[r²SCAN] SmRhBi [Pnma]: V/N = 23 Å3/atom
[r²SCAN] SrMoO3 [Pnma]: ρ = 6.09 g/cm³, formation energy ΔEcp relative to the most competing phases = -9 meV per atom, cohesive energy = 5.83 eV atom⁻¹, electronic DOS g(EF) = 0.30 per eV per atom [measured: SrMoO3 (cubic perovskite, Pm-3m): density 6.127 g/cm³ (theoretical density)]
[r²SCAN+U] NiO [Fm-3m], neutral O vacancy: net moment change per monovacancy (ΔM_vac) = 0.00 Bohr magnetons
[r²SCAN+rVV10] MgCdZn2O4 [I-42m]: magnetic moment = 0.0 μB per atom